Simulation summary

At the WC level, a neutral P self-interstitial in ordered AlP0.75As0.25 in Pm, monoclinic (relative to the pure elements, supercell of 32 atoms) (remark: doubtful: it includes the strain energy of another functional's geometry) shows a formation energy E_f of 3.17 eV.
At the MACE-MPA-0 (machine-learned potential) level, a neutral Se self-interstitial in ZrTaSnSe6 in P3m1, trigonal (relative to the pure elements, supercell of 36 atoms) (remark: doubtful: it includes the strain energy of another functional's geometry) shows a formation energy E_f of 1.93 eV.
According to MACE-MPA-0 (machine-learned potential), a neutral O vacancy (site 3 of 3) in GeSi2O6 in C2 (36-atom cell, from the pure elements) has a formation energy E_f of 5.94 eV.
According to DFT-LDA, the neutral Zn vacancy (site 1 of 3) in ordered Mg0.25Zn0.75O in Cm, monoclinic (32-atom supercell at -2.4% equibiaxial strain parallel to (11-20), pure elements as reservoirs) (remark: doubtful: it includes the strain energy of another functional's geometry) has a formation energy E_f of 6.32 eV.
According to DFT (PBEsol), neutral antisite Al on the vanadium sublattice (site 1 of 3) in TiV3Al2C2 in P3m1, trigonal (relative to the pure elements, supercell of 32 atoms) has a formation energy E_f of 1.69 eV.
According to PET-OMat-S+D3(BJ) (machine-learned potential), neutral antisite Se on the Te sublattice in ordered Cd0.25Zn0.75Se0.25S0.25Te0.5 in Cm, monoclinic (relative to the pure elements, supercell of 32 atoms) has a formation energy E_f of -0.54 eV.
At the DFT (PBEsol) level, a neutral Ta self-interstitial in TaPbS2 in P63/mmc, hexagonal (relative to the pure elements, supercell of 32 atoms) (remark: doubtful) shows a formation energy E_f of 2.29 eV.
At the DFT (PBEsol) level, the neutral Ti vacancy (site 2 of 2) in NbTi3O8 in Cmmm, orthorhombic (relative to the pure elements, supercell of 24 atoms) shows a formation energy E_f of 9.39 eV.
According to r2SCAN meta-GGA, the neutral O vacancy (next to 1 Mo) in ordered W0.5Mo0.5O3 in P4mm, tetragonal (relative to the pure elements, supercell of 32 atoms) has a formation energy E_f of 3.23 eV.
At the PET-OMat-S+D3(BJ) (machine-learned potential) level, a neutral Sn self-interstitial in tin carbide in P63mc, hexagonal (Sn-rich limit, 36-atom supercell) shows a formation energy E_f of 7.70 eV.
At the r2SCAN meta-GGA level, the neutral N vacancy in B1 zirconium nitride (N-rich limit, 32-atom supercell) (remark: doubtful) shows a formation energy E_f of 3.57 eV.
At the DFT (PBE) level, a neutral O vacancy (site 2 of 2) in ZnFe2HfO6 in R3 (40-atom cell, from the pure elements) shows a formation energy E_f of 4.03 eV.